When the Si-F pair (Si on Mo's site and F off-centre on a vacant Mo site) in Mo in Im-3m (108-site supercell, 3.28 Å apart, on lattice sites 3.15 Å apart, sharing 2 host neighbours, F beside 5 Mo) is calculated with RPBE on rescaled r2SCAN geometries (remark: the same calculation in r2SCAN missed its lab check on indium's pairs in Cu and Ag; may include binding to the vacancy beside F), the binding energy (positive for attraction) is 0.135 eV.